amorphous Nb2O5, reaction Nb-O + H2S → Nb-SH + H-O of one molecule with one Nb-O bond, at one 1.94 Å bond picked as typical, with the attacked Nb bonded to 7 O, and the leaving O to 2 Nb at an angle of 166° to the bond; PBE0-D3(BJ) on r²SCAN+rVV10 geometries (remark: a learned potential made the glass; the attacked bond doesn't fully break); calculated gap of the cell at Γ (at the transition state) 3.96 eV; calculated gap of the cell at Γ (in the product) 3.80 eV
amorphous Zn2SiO4, reaction Zn-O + NH3 → Zn-NH2 + H-O of one molecule with one Zn-O bond, at one 3.35 Å bond picked for a low transition state, with the attacked Zn bonded to 3 O, and the leaving O to 1 Si and 2 Zn at angles of 65°, 113° and 139° to the bond; PBE0-D3(BJ) on r²SCAN+rVV10 geometries (remark: a learned potential made the glass; the attacked bond doesn't fully break); calculated gap of the cell at Γ (at the transition state) 4.67 eV; calculated gap of the cell at Γ (in the product) 4.86 eV
amorphous SiO_x (x = 1.75) in a supercell of composition Si40O70, reaction Si-Si + HCl → Si-Cl + H-Si of one molecule with one Si-Si bond, one scissile bond of 2.35 Å chosen for a low-energy transition state, 3 O and 1 Si around the attacked Si, 3 O and 1 Si around the leaving Si at 102°, 103° and 132° to the scissile bond; PBE0-D3(BJ) on r²SCAN+rVV10 geometries (remark: the glass is a bond-switching model; the highest of 2 saddles); calculated gap of the cell at Γ (at the transition state) 6.08 eV
glassy Y2O3, reaction Y-O + NH3 → Y-NH2 + H-O of one molecule with one Y-O bond, for one 2.21 Å Y–O linkage taken as typical, its attacked Y having 6 bonds to O and its outgoing O bridging 4 Y at 94°, 106° and 132° to the linkage; PBE0-D3(BJ) on r²SCAN+rVV10 geometries (remark: a learned potential made the glass; the attacked bond doesn't fully break); calculated gap of the cell at Γ (in the product) 5.72 eV
hydrogenated amorphous silicon carbide (SiC:H) with 42% H (modelled as Si40C44H60), reaction Si-CH3 + CH3OH → Si-OCH3 + CH4 of one molecule with one Si-CH3 bond, at one 1.88 Å bond picked as typical, with the attacked Si bonded to 4 C, and the leaving C to 3 H and 1 Si at angles of 106°, 108° and 120° to the bond; PBE0-D3(BJ) on r²SCAN+rVV10 geometries (remark: the glass is a bond-switching model); calculated gap of the cell at Γ (before the molecule comes) 4.47 eV; calculated gap of the cell at Γ (with the molecule beside it, before it reacts) 4.46 eV; calculated gap of the cell at Γ (at the transition state) 4.44 eV; calculated gap of the cell at Γ (in the product) 4.46 eV
glassy LaAlO3, reaction Al-O + H2 → Al-H + H-O of one molecule with one Al-O bond, scission of one typical 1.78 Å bond, first shell of attacked Al: 4 O, of departing O: 2 Al + 1 La, O-centered angles involving this bond 114° and 122°; PBE0-D3(BJ) on r²SCAN+rVV10 geometries (remark: a learned potential made the glass); calculated gap of the cell at Γ (before the molecule comes) 5.87 eV; calculated gap of the cell at Γ (with the molecule beside it, before it reacts) 5.91 eV; calculated gap of the cell at Γ (at the transition state) 5.89 eV; calculated gap of the cell at Γ (in the product) 5.86 eV
glassy ZnSnO3, reaction Zn-O + HF → Zn-F + H-O of one molecule with one Zn-O bond, for one 1.99 Å Zn–O linkage taken as typical, its attacked Zn having 4 bonds to O and its outgoing O bridging 4 Zn at 90°, 109° and 113° to the linkage; PBE0-D3(BJ) on r²SCAN+rVV10 geometries (remark: a learned potential made the glass); calculated gap of the cell at Γ (before the molecule comes) 3.16 eV
amorphous MgAl2O4, reaction Mg-O + HF → Mg-F + H-O of one molecule with one Mg-O bond, at one 2.12 Å bond picked for a low product, with the attacked Mg bonded to 5 O, and the leaving O to 1 Al and 3 Mg at angles of 83°, 88° and 128° to the bond; PBE0-D3(BJ) on r²SCAN+rVV10 geometries (remark: a learned potential made the glass; the molecule falls apart with no barrier; the attacked bond doesn't fully break); calculated gap of the cell at Γ (in the product) 6.19 eV
glassy InGaZnO4, reaction Zn-O + H2 → Zn-H + H-O of one molecule with one Zn-O bond, Zn–O scission at a site chosen as representative, 1.99 Å bond, target Zn bound to 4 O, leaving-group O shared by 3 Zn and 1 In at 107°, 108° and 126° to the cleaved bond; PBE0-D3(BJ) on r²SCAN+rVV10 geometries (remark: a learned potential made the glass); calculated gap of the cell at Γ (before the molecule comes) 3.24 eV; calculated gap of the cell at Γ (with the molecule beside it, before it reacts) 3.31 eV
silicon oxycarbide (amorphous, 9 at% C, 0 at% H, model formula Si42C10O64), reaction Si-C + H2S → Si-SH + H-C of one molecule with one Si-C bond, one 1.97 Å Si–C bond chosen for a low-energy product, attacked Si bonded to 3 O + 1 C, leaving C bonded to 4 Si, its other bonds at 100°, 110° and 111° to the reacting bond; PBE0-D3(BJ) on r²SCAN+rVV10 geometries (remark: the glass is a bond-switching model); calculated gap of the cell at Γ (before the molecule comes) 6.84 eV; calculated gap of the cell at Γ (with the molecule beside it, before it reacts) 5.84 eV; calculated gap of the cell at Γ (in the product) 6.42 eV